DFT results

## InGa3As3Sb in Cm, (010) surface, 4.2 Å film
GGA-PBEsol results
CBM depth below vacuum: 3.72 eV

## HfNbC2(010) surface in Pmmn, No. 59, thickness t = 9.1 Å
WC results
D(E) averaged from about 0.2 eV below to about 0.2 eV above EF: 0.233 states/eV per atom

## nickel monosilicide(100) surface in Pmmn, No. 59, thickness t = 5.9 Å
GGA-PBE results
work function: 4.88 eV
measured: NiSi (Pnma): work function 4.82 eV

## LaSi2NbO8 in I-4m2, No. 119
GGA-PBEsol results
lattice parameter a: 6.874 angstrom
lattice constant c: 5.987 angstrom

## HfTa2C3 in Immm
GGA-PBE results
lattice parameter a: 3.200 angstrom
b-axis lattice constant: 4.531 angstrom
lattice constant c: 9.600 angstrom
mass per unit volume: 13.76 g/cm3
mean nearest-neighbour distance: 2.251 angstrom
minimum distance between any two atoms: 2.247 angstrom

## AlCu, (110) film, about 14 Å thick
LDA results
work function: 4.68 eV

## TaNbAsP(010) surface in Imm2, No. 44, thickness t = 3.4 Å
GGA-PBE results
ionization potential: 4.86 eV

## NbW2 in I4/mmm, No. 139
TPSS results
D(E) averaged from about 0.4 eV below to about 0.4 eV above EF: 0.429 states/eV per atom

## VRuO4(010) surface in P21/c, No. 14, thickness t = 9.5 Å
LDA results
mean nearest-neighbour distance: 1.847 angstrom
film thickness measured between the outermost atomic centers: 8.566 angstrom
minimum distance between any two atoms: 1.701 angstrom

## HfRu, (110)-oriented slab, roughly 11 angstroms thick
revPBE results
D(E) averaged from about 0.2 eV below to about 0.2 eV above EF: 0.584 states/eV per atom

## InBN2 in P-4m2, No. 115
GGA-PBE results
maximum zone-centre phonon frequency ω_max of the modelled cell: 865.3 cm-1

## Ga4AlAs5(100) surface in Imm2, No. 44, thickness t = 6.0 Å
GGA-PBEsol results
CBM depth below vacuum: 4.91 eV

## Sc2InGaO6 in R3, No. 146
GGA-PBEsol results
formation energy referenced to the R32 phases of ScInO3 and ScGaO3: -2.463 meV per atom

## Ga2AlInO6 in Cm, No. 8
MACE-MPA-0 (machine-learned potential) results
VRH shear modulus G: 64.21 GPa
isotropic Young's modulus in the Voigt–Reuss–Hill (VRH) scheme: 167.3 GPa
maximum zone-centre phonon frequency ω_max of the modelled cell: 739.7 cm-1
formation energy referenced to the Cm phases of GaAlO3 and GaInO3: -19.79 meV per atom
Poisson's ratio (Voigt–Reuss–Hill average): 0.302
polycrystalline longitudinal elastic wave velocity vl: 6.478 km/s

## CdHg2ZnS4 in Amm2
GGA-PBEsol results
transverse wave speed cT in a polycrystalline solid: 1.764 km/s
θD from the mean sound velocity: 206.1 K

## TaRuN in P4/nmm, (100) surface, 7.6 Å film
GGA-PBE results
work function: 4.31 eV